Calculated properties

Calculations on the arsenic dangling bond with two Ga and one In back-bond neighbors near the interface between Al2O3 and In0.5Ga0.5As(110) (1.0 Å into the In0.5Ga0.5As from interface 1, the upper (110) face of In0.5Ga0.5As against Al2O3, total charge 0, reaction: As• + HCl → As-Cl + H) with LC-ωPBE (remark: one path at one site in one model; may include a change elsewhere in the stack; not checked against measurements) yield a reaction energy from separated reactants to separated products of 1.65 eV.